- Zr2O (space group P-3m1), (11-20) surface, 8.2 Å film: LDA (remark: doubtful: it includes the strain energy of another functional's geometry) surface energy 2.04 J/m²
- intermetallic YAu8Al4 (space group C2/m), neutral hydrogen interstitial defect (H_i), 26 atoms per supercell: r2SCAN+SOC density of states within about 0.4 eV of the Fermi level 0.301 states/eV per atom
- intermetallic Rh2NiAl (space group Fm-3m), substitutional gold impurity at the nickel site (AuNi), 1 of 8 replaced: r2SCAN density of states within about 0.4 eV of the Fermi level 0.602 states/eV per atom, spin polarisation near the Fermi level -56.45 %, net spin moment of the cell 15.15 μB, largest spin moment on one atom 1.166 μB
- BaVAs2O8 (space group C2/m): HSE12s net moment 0.08 μB per atom
- zirconium titanium telluride ZrTi2Te6 (space group P-31m), 2D slab, 2 monolayers: HSE06 density of states within about 0.2 eV of the Fermi level 0.249 states/eV per atom
- intermetallic Zr6AuBi2 (space group P31m), substitutional hafnium impurity at the zirconium site (HfZr) (11-fold site), 1 of 18 replaced: r2SCAN density of states within about 0.4 eV of the Fermi level 0.656 states/eV per atom
- intermetallic CoPtNi2Al4 (space group I4/mmm), substitutional silicon impurity at the aluminum site (SiAl), 1 of 16 replaced: HSE06 density of states within about 0.4 eV of the Fermi level 0.172 states/eV per atom, spin polarisation near the Fermi level 11.96 %, net spin moment of the cell 8.738 μB, largest spin moment on one atom 1.632 μB
- K6AsBi (space group P-6m2), (11-20) face, 8.9 Å thick film: HSE06 (remark: doubtful: the gap is so narrow that the bands may be crossed or inverted) calculated band gap 0.11 eV
- Mg2CdY3Cu3 (space group Amm2): r2SCAN bulk modulus 68 GPa
- intermetallic Ti4Al3 (space group P6_3/m), (0001) face, 11.2 Å thick film: r2SCAN density of states within about 0.2 eV of the Fermi level 0.912 states/eV per atom
- CuSiAsS (space group R3m), (11-20) face, 3.8 Å thick film: v2-sregTM electron affinity 4.07 eV
- L12 AuCu3: GAM density of states within about 0.4 eV of the Fermi level 0.303 states/eV per atom